First-principles data

According to DFT-PBEsol, substitutional Pb on the Sc site (Pb$_{\mathrm{Sc}}$) in a sheet of GeSc$_2$Te$_4$ (1-in-8 replacement) has a substitution energy E$_{sub}$ of 2.7 eV.

According to DFT (r2SCAN), N substituting for C in rock-salt TaC (space group Fm-3m) (1 in 16) (remark: doubtful) has a substitution energy E$_{sub}$ of -0.9 eV.

According to DFT-PBE, Au substituting for Pt in W6RhPt (space group P4/mmm) (1 in 4) (remark: doubtful: it includes the strain energy of another functional's geometry) has a substitution energy E$_{sub}$ of 1.2 eV.

At the DFT-PBEsol level, substitutional Cd on the Sb site (Cd$_{\mathrm{Sb}}$) in cubic Ti$_4$Sb$_3$ (space group I-43d) (1-in-12 replacement) shows a substitution energy E$_{sub}$ of 1.4 eV.

According to DFT (LDA), substitutional Nb on the Ta site (Nb$_{\mathrm{Ta}}$) (site 1 of 3) in rhombohedral Ta$_3$TiC$_3$ (space group R3m) (1-in-12 replacement) has a substitution energy E$_{sub}$ of 0.1 eV.

According to PET-OMat-S (machine-learned potential), substitutional Cu on the Pt site (Cu$_{\mathrm{Pt}}$) in pyrite-type PtSb$_2$ (1-in-8 replacement) has a substitution energy E$_{sub}$ of 1.7 eV.

According to SevenNet-0 (machine-learned potential), substitutional F on the O site (F$_{\mathrm{O}}$) in rutile TiO$_2$ (1-in-16 replacement) has a substitution energy E$_{sub}$ of -0.8 eV.

According to DFT (LDA), a substitutional Al atom (Al$_{\mathrm{Ge}}$) in trigonal Ge (space group P-3m1) (1-in-36 replacement) (remark: doubtful: it includes the strain energy of another functional's geometry) has a substitution energy E$_{sub}$ of 0.1 eV.